At the r²SCAN+D4 level, Al2(CN2)Br4 (C2/m, #12) shows an electric field gradient Vzz at the N site of -3.35 10²¹ V/m², an EFG asymmetry parameter η at N of 0.65 and an upper NQR transition frequency ν_+ of ¹⁴N of 1.510 MHz. At the r²SCAN+D4 level, ZnCN2 (C2/c, #15) shows an electric field gradient Vzz at the N site of -3.64 10²¹ V/m², an EFG asymmetry parameter η at N of 0.23 and an upper NQR transition frequency ν_+ of ¹⁴N of 1.454 MHz.